When Hf₀.₅Zr₀.₅O₂ in the polar orthorhombic Pca2_1 structure doped with Ge at 3.12% of cation sites and containing uncompensated O vacancies at 3.12% of O sites (no applied stress, one quasirandom Zr₁₆Hf₁₅GeO₆₂ supercell, single-domain homogeneous reversal by way of the T phase (P4_2/nmc)) is calculated with r2SCAN+rVV10 (remark: this method missed its lab check; real films switch at far lower fields), the intrinsic coercive field from the path's steepest slope (forward) is 11.3 MV/cm and the intrinsic coercive field from the path's steepest slope (backward) is 6.4 MV/cm. When the aqueous conversion of [WF5(H2O)] (octahedral, doublet) to [WF5(H2O)2] (pentagonal bipyramidal, doublet) (water in the balanced reaction taken as liquid) is calculated with PBE0-D3(BJ)/SMD//B3LYP-D4 with no outer waters (remark: not checked against measurements), the standard Gibbs energy change at 25 °C is 29.3 kJ/mol. We ran harmonic transition-state theory on RPBE//rev-vdW-DF2 on the reaction AlCpI2* → AlI2* + (Cp)* on Al/Co-terminated CoAl(110) (remark: a bond is so stretched that an adsorbate may be little more than its pieces; the barrier may be far too high, as the path may not begin at the reactant's lowest pose; only an estimate, as no saddle converged) and found that its log10 of the backward rate constant in s⁻¹ (300 °C, per site at unit coverages) is 10.1. We ran r2SCAN+rVV10 on wurtzite Al0.67Sc0.33N with Ga on 33.3% of the cation sites (stress-free, one quasi-random Sc16Al16Ga16N48 cell) and found that its mean Born effective charge of N (perpendicular to c) is -2.79 e and its mean Born effective charge of N (along c) is -2.94 e. We ran hybrid DFT (HSE06) on V_O defect in the interface region of SiO₂ on Si(110) (interface 2, depth 5.5 Å into a-SiO₂, 2 silicon neighbors) (remark: one site in one model; one charge is only metastable; not converged with the cell's size; this method missed its lab check) and found that its mass-weighted displacement ΔQ between the charge states (+2/+1) is 4.1 amu^½ Å. When one Ru atom on suspended single-layer 1H-TaS₂ with one O substituting for S on the upper side is calculated with rev-vdW-DF2 (remark: not checked against measurements), the barrier to pass through the sheet from its deepest site is 3.57 eV. We ran transition-state theory on ωB97M-V//r2SCAN+rVV10 on the reaction O-H* + Hf(NEtMe)4 → O-Hf(NEtMe)3* + HNEtMe (Hf(NEtMe)4 = tetrakis(ethylmethylamido)hafnium) at a full inhibitor layer of trimethoxy(propyl)silane (bound by Si(nPr)(OMe)3 + H* → SiC5H13O2* + CH4O; 2.5 per nm²), less one molecule per cell, on amorphous HfO₂ surface with an OH density of 6.7 nm⁻² (10 Pa gas pressure, 1.19 nm² cell) (remark: not checked against measurements; one patch of a glass that a learned potential made; with estimated vibrations) and found that its log10 of the reverse rate constant in s⁻¹ (250 °C) is 1.3, its log10 of the rate constant of desorption of the gaseous product in s⁻¹ (250 °C) is 13.0 and its log10 of the reaction probability per collision (250 °C) is -12.2. When the 96 O atoms in low-density a-InGaZnO₄ (ρ = 5.53 g/cm³) (undefected host, quenched structure no. 4) is calculated with HSE06 on r2SCAN geometries (remark: such values missed their lab check; a learned potential made the glass), the mean size of the quadrupole coupling C_Q of ¹⁷O (over all) is 4.18 MHz, the mean size of the quadrupole coupling C_Q of ¹⁷O (over the 60 bonded to 3 metals) is 5.01 MHz and the mean size of the quadrupole coupling C_Q of ¹⁷O (over the 33 bonded to 4 metals) is 2.74 MHz. When a substrate-free brookite-type TiO₂ film ((111) orientation, 4 cation layers) (pristine surface, indexed using lattice parameters 9.2, 5.4 and 5.1 Å) is calculated with LDA on r2SCAN+rVV10 geometries (remark: not checked against measurements; these methods wrongly put other TiO2 phases below rutile), the energy relative to the bulk rutile (P42/mnm) phase is 290.7 meV per cation and the energy of the crystal that it was cut from relative to the bulk rutile (P42/mnm) phase is -31.7 meV per cation. We ran LAK on r2SCAN geometries on an In atom (bonded to 6 O; 3.54 Å from the defect) at interstitial H (charge -1; as a hydroxyl; nearest metals In at 2.6 Å, In at 2.6 Å, In at 2.7 Å, Ga at 2.8 Å and Ga at 2.9 Å) in amorphous In-Ga oxide (In:Ga = 3:1) (remark: such values missed their lab check, which had only other elements; a learned potential made the glass; it may ionize in a larger cell; metals trap two of the electrons, and in HSE06 such forms are almost never as stable as charge +1) and found that its quadrupole coupling C_Q of ¹¹⁵In is -109 MHz. When N incorporated on the Si sublattice (N_Si) in zinc-blende Si₀.₅Ge₀.₅ (chemically ordered alloy, most stable configuration at every charge state) is calculated with hybrid DFT (HSE06) (remark: the same atoms are lower as another defect; not checked against measurements), the transition level above the valence band top at a hydrostatic volume change of -1.5% (0/-1) is 0.835 eV, the transition level above the valence band top at a hydrostatic volume change of +1.5% (0/-1) is 0.784 eV, the transition level above the valence band top at -2% biaxial strain in the (001) plane in the most favourable orientation (0/-1) is 0.738 eV, the transition level above the valence band top at +2% biaxial strain in the (001) plane in the most favourable orientation (0/-1) is 0.579 eV, the transition level above the valence band top at -1% strain under uniaxial stress along [110] in the most favourable orientation (0/-1) is 0.683 eV and the transition level above the valence band top at +1% strain under uniaxial stress along [110] in the most favourable orientation (0/-1) is 0.687 eV. When the aqueous oxidation of the Ge-H bond of Ge(GeH3)F2-H (a cluster model of germanium) by H2O2 (3 further explicit waters, etchant at 1 mol/L, an alternative to the lowest path found, one-step oxidation) is calculated with r2SCAN-D4/SMD//B3LYP-D4 (remark: this method missed its lab check; a closed shell was kept, though an open one is lower; ωB97M-V's barriers for Ge and SiGe are far above those from measured etch rates), the Gibbs energy barrier at 25 °C (largest rise from the reactants or any minimum reached first) is 89.2 kJ/mol.